LAK on r2SCAN geometries predicts that an O atom (bonded to 3 Ga at 1.82 to 1.97 Å) (the lower in coupling of 2 such) in amorphous indium-gallium oxide (1:5 In:Ga) (non-defective cell, melt-quench realization 2) (remark: such values missed their lab check; a learned potential made the glass) has a NQCC C_Q for ¹⁷O of 4.85 MHz.
ωB97M-V//ωB97X-D3(BJ) gives the gas-phase dissociative electron attachment e⁻ + InMe(OEt) → In(OEt)⁻ + CH3 (remark: not checked against measurements) a thermochemical threshold E_th(0 K) of 0.51 eV.
r2SCAN + a Boltzmann size-effect model gives Au2Be in I4/mmm ((111) single crystal, in-plane transport perpendicular to [1-10], fully diffuse surface scattering (p = 0)) (remark: not checked against measurements; its bulk resistivity comes from a calculation that missed its lab check) an electrical resistivity at T = 295 K for a square cross-section interconnect line with 5 nm width of 23.0 uOhm cm, an electrical resistivity at T = 295 K for a square cross-section interconnect line with 10 nm width of 15.5 uOhm cm and an electrical resistivity at T = 295 K for a square cross-section interconnect line with 20 nm width of 11.7 uOhm cm.
r2SCAN+rVV10 predicts that polar orthorhombic (Pca21) Hf0.5Zr0.5O2 with Sc on 6.25% of the cation sites and compensating vacancies on 1.56% of the O sites ((001) film at +2% biaxial strain, one quasi-random Hf15Zr15Sc2O63 cell, single domain, axis 1 the long one and 3 along the polarization as counted from fluorite) (remark: not checked against measurements) has a C44 of 81 GPa, a C55 of 69 GPa and a C66 of 101 GPa.
rev-vdW-DF2//r2SCAN+rVV10 gives the reaction O-H* + Hf(NMe2)4 → O-Hf(NMe2)3* + HNMe2 (Hf(NMe2)4 = tetrakis(dimethylamido)hafnium) at a full inhibitor layer of ethanethiol (bound by EtSH + OH* → C2H5S* + H2O; 3.3 per nm²), less one molecule per cell, on non-crystalline HfO2 with 6.7 surface OH groups per square nanometer (1.19 nm² periodic slab model) (remark: not checked against measurements; one patch of a glass that a learned potential made) an energy change of reaction from isolated reactants to adsorbed products of -1.56 eV.
DFT (r2SCAN) predicts that MoSi2 in I4/mmm (C11b structure, in tension along [100], other stresses relaxed) has a tensile modulus at low strain of 384 GPa.
r2SCAN on r2SCAN+rVV10 geometries predicts that a surface O atom (bonded to H and 2 Zr; 0.1 Å above the adsorbate-free surface's top heavy atom) beside reacted HBr (split into Br (on Zr) and H (on O)) on bare (-111) surface of monoclinic ZrO2 (surface coverage 0.75 nm⁻²) (remark: other products may be lower) has a Bader atomic charge q(O) in the electronic ground state of -1.32 e and a Q_Bader of O (final state, incl. core-hole charge) of -0.84 e.
harmonic transition-state theory on rev-vdW-DF2 gives the reaction iPr-amd* → CH3CH(CH3)NC(CH3)NC(CH3)CH3* + H* on Co/Si-terminated CoSi(100) (iPr-amd: N,N'-diisopropylacetamidinate) (remark: this method missed its lab check on barriers) a log10(k_f/s⁻¹) at 200 °C of 4.3, a log10(k_f/s⁻¹) at 300 °C of 5.7, a log10(k_f/s⁻¹) at 400 °C of 6.7 and a log10 of the backward rate constant in site⁻¹ s⁻¹ at 300 °C and unit coverages of 7.7.
DFT (r2SCAN) predicts that Ir (iridium) in Fm-3m (under uniaxial tension along [211], all other stress components relaxed) (remark: not checked against measurements; approximate; only a few wavevectors were tested) has a true stress at the onset of the first instability (soft phonon mode) of 31.2 GPa and a relative elongation ΔL/L_0 at the first loss of stability of 6.8 %.
scalar-relativistic CCSD(T) gives a neutral Li atom interacting with a neutral Sc atom in vacuum (ΔE = E_pair − ΣE_atom, lowest electronic state identified) (remark: not checked against measurements) a two-body interaction energy at 0.7 Å separation of 76.37 eV, a two-body interaction energy at 0.8 Å separation of 50.68 eV, a two-body interaction energy at 0.9 Å separation of 33.29 eV, a two-body interaction energy at 1 Å separation of 21.75 eV, a two-body interaction energy at 1.1 Å separation of 14.30 eV and a two-body interaction energy at 1.2 Å separation of 9.582 eV.
DFT (PBEsol) gives a CuInP2S6-type monolayer of CuInP2Se6 (in a form that is antipolar, with alternate rows of cells reversed, on the polar form's lattice) (remark: not checked against measurements) a relative energy with respect to the polar structure of 6.9 meV per 10-atom cell.
LAK + Landauer transport gives interstitial C at the Σ7 (321)[-111] symmetric tilt grain boundary in CsCl-type RuAl (3.0 solute atoms per nm²) (remark: the same calculation in r2SCAN missed its lab check on pure metals' clean boundaries; the functionals differ widely on the added resistance; may not be converged) a change in specific resistance relative to the clean grain boundary of -0.060 fΩ m², a resistance-area product of 1.12 fΩ m², a mean electron reflectance of 60.4 % and a Landauer conductance per unit area of 0.5393 ×10¹⁵ S/m².